Calculated properties

* CoAl [Pm-3m], in biaxial tension in (111), equal strains in the plane, free along its normal: r²SCAN (remark: run without spin, though a magnetic state lies lower at the highest stress) interatomic distance of the most elongated Co-Al neighbor pair at 10% applied biaxial strain 2.653 Å, interatomic distance of the most elongated Co-Al neighbor pair at 12% applied biaxial strain 2.697 Å, interatomic distance of the most elongated Co-Al neighbor pair at 14% applied biaxial strain 2.740 Å, interatomic distance of the most elongated Co-Al neighbor pair at 16% applied biaxial strain 2.783 Å, interatomic distance of the most elongated Co-Al neighbor pair at 18% applied biaxial strain 2.827 Å, interatomic distance of the most elongated Co-Al neighbor pair at 20% applied biaxial strain 2.871 Å